DFT results

PbThF8 in P-1 was studied in HISS, where its band gap calculated with HISS equals 5.86 eV and its calculated smallest vertical gap relative to the band gap Eg, both from HISS equals 0.08 eV. Within HISS, the thallium aluminum fluoride TlAlF₄ in C2/c, #15 is found to have a band gap calculated with HISS of 5.67 eV and a calculated smallest vertical gap relative to the band gap Eg, both from HISS of 0.26 eV. Within HISS, the lead tin fluoride PbSnF₈ in Cmmm, #65 is found to have a band gap calculated with HISS of 5.29 eV and a calculated smallest vertical gap relative to the band gap Eg, both from HISS of 0.13 eV. BaBr₂·2H₂O in P4/nmm, #129 was studied in HISS, where its band gap calculated with HISS equals 5.65 eV and its calculated smallest vertical gap relative to the band gap Eg, both from HISS equals 0.13 eV. Within HISS, PdPBr in Cmcm, #63 is found to have a band gap calculated with HISS of 2.08 eV and a calculated smallest vertical gap relative to the band gap Eg, both from HISS of 0.03 eV. normal spinel Al₂MgO₄ was studied in HISS, where its band gap calculated with HISS equals 8.37 eV and its calculated smallest vertical gap relative to the band gap Eg, both from HISS equals 0.01 eV. Within HISS, NaHgF3 in R3c is found to have a band gap calculated with HISS of 4.36 eV and a calculated smallest vertical gap relative to the band gap Eg, both from HISS of 0.00 eV.